Formula & Case & Method & Remark & Formation energy relative to Cu(s), CH$_4$(g), SiH$_4$(g), H$_2$O(g), HF(g) and H$_2$(g) [eV] \\
\hline
Cu(CF3C(O)CC(CF3)O)(vtms) adsorbed on Al/Cu-terminated θ-CuAl2(101) & vtms: vinyltrimethylsilane, SiC5H12 & optB88-vdW//rev-vdW-DF2 & the same calculation in rev-vdW-DF2 missed its lab check; a bond is so stretched that an adsorbate may be little more than its pieces & 10.56 \\